First-principles data

formula & case & functional & remark & result \\
\hline
reaction Ru(Cp)* → Ru(cyclo[CCHCHCHCH])* + H* on Ru(0001) precovered with 3.9 O per nm² & 1.02 nm² cell & rev-vdW-DF2 & this method missed its lab check on clean surfaces' barriers & activation barrier from the adsorbed reactant 0.95 eV; reverse activation barrier from the separately adsorbed products 0.42 eV; energy of the transition state less that on the clean surface, both relative to the gas 0.53 eV \\
the reaction MoO(C6H6)* → Mo(C6H6)* + O* on Mo(321) & - & optB88-vdW//rev-vdW-DF2 & the same calculation in rev-vdW-DF2 missed its lab check; only an estimate, as no saddle converged & activation barrier from the adsorbed reactant 0.70 eV \\
the reaction Al(iPr-amd)* → Al* + iPr-amd* on Co(0001) & iPr-amd: N,N'-diisopropylacetamidinate & RPBE//rev-vdW-DF2 & DFT didn't follow the whole path & activation barrier from the adsorbed reactant 2.67 eV \\
elementary step cyclo[CH(O)CH2CH2CHCHCH2CH2CH]* → 1,5-COD* + O* over Rh(111) & cod: 1,5-cyclooctadiene & RPBE//rev-vdW-DF2 & - & activation barrier from the adsorbed reactant 0.87 eV \\
elementary step SiH2N(C(CH3)(NCH3))(CH3)* → SiHN(C(CH3)(NCH3))(CH3)* + H* on the nickel-terminated (100) surface of δ-Ni2Si (lattice parameters b < a < c) & - & RPBE//rev-vdW-DF2 & - & activation barrier from the adsorbed reactant 0.45 eV \\
reaction Al(Cp)* → Al* + (Cp)* on Al-terminated θ-CuAl2(001) precovered with 10.9 Al per nm² & 1.46 nm² cell & optB88-vdW//rev-vdW-DF2 & the same calculation in rev-vdW-DF2 missed its lab check on clean surfaces' barriers; the surface itself rearranges & activation barrier from the adsorbed reactant 0.57 eV \\
TaHCl4(a) → TaCl4(a) + H(a) on the Al-terminated (110) face of Al3Ta & - & RPBE//rev-vdW-DF2 & - & activation barrier from the adsorbed reactant 0.45 eV \\
dissociation of Mo(NH3)(PF3)* into Mo(PF3)* and NH3* on Mo/N-terminated β-Mo2N(001) & - & r2SCAN+rVV10//rev-vdW-DF2 & the same calculation in rev-vdW-DF2 missed its lab check & activation barrier from the adsorbed reactant 0.50 eV \\
surface reaction MoO2Cl2(a) → MoOCl2(a) + O(a) on the Si termination of hexagonal MoSi2(10-11) & - & rev-vdW-DF2 & this method missed its lab check; the barrier may be too low, as DFT didn't follow the whole path & activation barrier from the adsorbed reactant 1.09 eV; energy of the transition state relative to the gas-phase reactant -2.22 eV \\
surface reaction Co(CH2CHCH2)(ads) → Co(CH2CHCH)(ads) + H(ads) on Co/Si-terminated CoSi(100) with 15.4 Si adatoms per nm² & 1.17 nm² cell & r2SCAN+rVV10//rev-vdW-DF2 & the same calculation in rev-vdW-DF2 missed its lab check on clean surfaces' barriers; the surface itself rearranges; the layer rearranges into a higher form than its reference, and a lower one may exist; the barrier may be too low, as DFT didn't follow the whole path; the slab's lower magnetic state isn't used & activation barrier from the adsorbed reactant 1.27 eV; reverse activation barrier from the separately adsorbed products 1.45 eV \\
scission of surface-bound CH3CH into surface-bound CH3 and CH on Cu(111) & - & rev-vdW-DF2 & this method missed its lab check & activation barrier from the adsorbed reactant 1.32 eV \\
reaction TiCp2* → Ti(cyclo[CCHCHCHCH])(Cp)* + H* on Al-terminated Al3Ti(110) & - & RPBE//rev-vdW-DF2 & a bond is so stretched that an adsorbate may be little more than its pieces; the barrier may be too low, as DFT didn't follow the whole path & activation barrier from the adsorbed reactant 0.92 eV \\